First-principles data

Within r²SCAN, Cs4OsO4 in No. 12 is found to have an elastic shear modulus of 12 GPa and a Young modulus of 32 GPa.